Within DFT (r2SCAN), KRb3Cd2Cl4Br4 in Amm2 (remark: doubtful) is found to have a hole mass (harmonic mean over directions) of 1.874 m_e.
The (100) surface of Sr2PtZn in P21/m (11.5 Å film) was studied in MACE-MPA-0 (machine-learned potential), where its surface energy equals 0.45 J/m².
Co6Ni3Cu in Amm2 was studied in DFT (r2SCAN), where its volume equals 10.7 Å³ per atom.
The (10-10) surface of CaCuIn in P-62m (12.7 Å film) was studied in hybrid DFT (HSE06), where its work function equals 2.82 eV.